According to PET-OMat-S (machine-learned potential), Sc2Te [I4/mmm] (ε_biax = +3% in the (001) plane) has an atomic volume of 23.7 Å3/atom.
According to r2SCAN, YOs2GeAs [I4mm] has an atomic volume of 17.7 Å3/atom.
According to HSE12s, InSi2 [R-3m] has an electronic DOS in a window of about ±0.2 eV centered on the Fermi energy of 0.224 states/eV per atom and a mean Fermi speed of 13.43 10⁵ m/s.
According to LAK, Ti2MoPd [P4/mmm] has a formation energy per atom of -0.36 eV/atom.
According to MACE-MPA-0 (machine-learned potential), AgCu3Ge2S4Te2 [P1] has a polycrystalline transverse sound velocity of 1.904 km/s and a θ_D from the mean sound velocity of 225.1 K.
According to PBEsol, TlK3Br4 [Pm-3m] has an ε(0) of 9.9.
According to MACE-MPA-0 (machine-learned potential), γ-TiAl [P4/mmm] (remark: without LO-TO splitting) has a highest phonon wavenumber at q = 0 (without LO–TO splitting) of 290 cm^-1.
According to PBEsol, SbNbO4 [I41/a] has an orientationally averaged electronic relative permittivity ε_r,∞ of 7.964, a polarization-averaged long-wavelength refractive index of 2.822 and a linear birefringence (e-ray index minus o-ray index) of -0.283. Experiment gives SbNbO4 (stibiocolumbite, Pna21) a refractive index of 2.419 (at 589 nm, middle principal value, natural mineral, may contain Ta).
According to r2SCAN, InLi2Ca [Fm-3m] (lattice fixed to that of CaAu2In) has an avg. NN distance r_NN of 3.024 Å and a mean Li-site bond distance (CN = 8) of 3.024 Å.
According to PBEsol+D3(BJ)-ATM, ScYK2Te4 [P2/m] has a bulk elastic modulus of 36 GPa.
At the PET-MAD-S 1.6 (machine-learned potential) level, Ba4N2HCl [R-3m] shows a c44 of 22.53 GPa, a Poisson's ratio (Voigt–Reuss–Hill average) of 0.263, a longitudinal sound velocity v_l (polycrystalline) of 3.658 km/s, a polycrystalline transverse sound velocity of 2.074 km/s and a θ_D from the mean sound velocity of 232.0 K.
At the LDA level, CdCa2Te2S [Immm] shows a hole effective mass (harmonic mean over directions) of 0.472 mₑ.
According to PBEsol, Ag2Pd4La [I4/mmm] has an electrical resistivity at 300 K of 18.3 micro-ohm cm.
According to PBEsol, ordered Ba0.25Sr0.5Ca0.25O [Cmmm] (remark: doubtful) has a hole effective mass (harmonic mean over directions) of 1.016 mₑ.
According to PBEsol, In8AuCu3 [Pm-3m] has a bulk elastic modulus of 71 GPa.
At the r2SCAN+D3(BJ) level, RaAl2Br6 [R3] shows an atomic volume of 36.9 Å3/atom.
According to PBEsol, In3GaS3Se3 [R3] has an a-axis length of 6.632 Å, a c-axis lattice parameter of 17.83 Å, a crystallographic density D_x of 5.482 g/cc and an avg. NN distance r_NN of 2.558 Å.
According to r2SCAN, ordered SrZn0.5Cd0.5OSe [Cm] (lattice fixed to that of Sr2ZnCdO2Te2) has a lowest optical phonon frequency at Γ (imaginary shown as negative) of 50.92 cm^-1, an orientationally averaged electronic relative permittivity ε_r,∞ of 4.637 and a polarization-averaged long-wavelength refractive index of 2.153.
At the r2SCAN+D3(BJ) level, Al3GaSe2S2 [Pm] shows a formation energy per atom of -0.89 eV/atom.
According to r2SCAN, ordered ZnGe0.5Si0.5N2 [I-4] (ε_biax = -1% in the (001) plane) has a strain-induced change in total energy of 1.842 meV/atom and a mean biaxial stress (tension positive) of -2.687 GPa.
According to PBEsol, SnPdAg [Amm2] has a calculated bandgap energy of 0.00 eV.
According to LDA, Rh3Zn2Sb [P-3m1] (+3% uniaxial strain along [11-20]) has an electronic DOS in a window of about ±0.2 eV centered on the Fermi energy of 0.559 states/eV per atom.
At the PBEsol level, Ir2RuSi2 [P-3m1] shows a calculated bandgap energy of 0.00 eV.
At the PBEsol level, CuKS [Pnma] shows an electron effective mass m* of 0.50 mₑ.
At the HSE06 level, LuScIn [P4/nmm] shows an electronic DOS in a window of about ±0.2 eV centered on the Fermi energy of 0.661 states/eV per atom.
According to PET-OMat-S (machine-learned potential), Al2Hf [P6/mmm] (remark: without LO-TO splitting) has a highest phonon wavenumber at q = 0 (without LO–TO splitting) of 390 cm^-1.
At the M08-HX level, SnPbMg2S4 [P2/m] shows a calculated minimum vertical band gap of 3.678 eV.
According to PBEsol, Ga6N2SbAs3 [P1] has a longitudinal sound velocity v_l (polycrystalline) of 5.027 km/s, a polycrystalline transverse sound velocity of 2.846 km/s and a θ_D from the mean sound velocity of 353.0 K.
According to PBEsol, Co4AuSc [F-43m] has an atomic volume of 12.8 Å3/atom.
According to PET-OMat-S (machine-learned potential), LiNa2SbS4 [P-42m] has a c44 of 2.15 GPa, a Poisson's ratio (Voigt–Reuss–Hill average) of 0.293, a longitudinal sound velocity v_l (polycrystalline) of 2.795 km/s, a polycrystalline transverse sound velocity of 1.511 km/s and a θ_D from the mean sound velocity of 150.1 K.
According to r2SCAN, ZnAlCu2Mg8 [P422] (under uniaxial strain of +1% in the [001] direction, other dimensions fixed) has a calculated bandgap energy of 0.00 eV.
At the PBEsol level, Sr2AgP [R-3m] shows a c33 of 33.05 GPa, a c44 of 19.96 GPa, a Poisson's ratio (Voigt–Reuss–Hill average) of 0.265, a longitudinal sound velocity v_l (polycrystalline) of 3.505 km/s, a polycrystalline transverse sound velocity of 1.983 km/s and a θ_D from the mean sound velocity of 207.7 K.